| Formula | Space group | System | Method | Remark | Formation energy [eV] |
|---|---|---|---|---|---|
| monoclinic Ti5Zn2Ga5 | C2/m, #12 | neutral Zn vacancy defect, 36-atom supercell, referenced to the pure elements | r2SCAN+SOC | - | 1.28 |
| tetragonal La2IrPt3Ga4 | P-4m2, #115 | neutral Ga self-interstitial, 30-atom supercell, referenced to the pure elements | PBEsol | - | 1.56 |
| tetragonal NbW3Si8 | P4/mmm, #123 | neutral W vacancy defect (site 2 of 2), 48-atom supercell, referenced to the pure elements | r²SCAN | - | 3.88 |
| orthorhombic Nb4WCr3N4 | Amm2, #38 | neutral N vacancy defect (site 3 of 3), 24-atom supercell, referenced to the pure elements | r²SCAN | - | 2.95 |
| cubic Sr2TiTaO6 | Fm-3m, #225 | neutral O vacancy defect, 30-atom supercell, referenced to the pure elements | SevenNet-0 (machine-learned potential) | - | 6.24 |
| trigonal Sn2Si9C | P3m1, #156 | neutral Sn vacancy defect (next to 4 Si), 36-atom supercell, referenced to the pure elements | LDA | - | 1.16 |
| orthorhombic Ba2Rh5Ge4 | Fmmm, #69 | neutral interstitial N, 33-atom supercell, referenced to the pure elements | r²SCAN | - | 0.38 |
| Co5PtAl6 | Cmmm | neutral Co vacancy (site 2 of 3), 36-atom cell, from the pure elements | PET-OMat-S (machine-learned potential) | - | 1.24 |
| rhombohedral RbYTl2Cl6 | R3, #146 | neutral Y self-interstitial, 30-atom supercell, referenced to the pure elements | PET-OMat-S (machine-learned potential) | - | 0.38 |
| tetragonal BaNbAs | P4/nmm, #129 | neutral Ba self-interstitial, 48-atom supercell, referenced to the pure elements | BEEF-vdW | doubtful: it includes the strain energy of another functional's geometry | 2.26 |
| trigonal CoNi | P-3m1, #164 | neutral Ni vacancy defect, supercell size: 36 atoms, chemical potential limit: Ni-rich | SevenNet-0 (machine-learned potential) | - | 1.07 |
| BaPdP | P-6m2 | neutral P vacancy, 24-atom cell, from the pure elements | HSE06 | doubtful: it includes the strain energy of another functional's geometry | 1.70 |
| trigonal BiSb5Se2Te7 | P3m1, #156 | neutral Sb vacancy defect (site 5 of 5), 45-atom supercell, referenced to the pure elements | PET-MAD-S 1.6+D3(BJ) (machine-learned potential) | - | 1.59 |
| rhombohedral BeHg6Te7 | R3, #146 | neutral Te self-interstitial, 28-atom supercell, referenced to the pure elements | PBEsol | - | 1.43 |
| Cd3Hg5Te8 | Cm | neutral Te vacancy (site 5 of 8), 32-atom cell, from the pure elements | SevenNet-0 (machine-learned potential) | - | 1.52 |
| trigonal BaFeO6I | P312, #149 | neutral O vacancy defect, 27-atom supercell, referenced to the pure elements | HSE06 | not the ground state; doubtful: it includes the strain energy of another functional's geometry | 1.89 |